{"compound": "I2SSb2Se", "space_group": "#11", "method": "PBE+D3(BJ)", "formation enthalpy [eV/atom]": -0.5}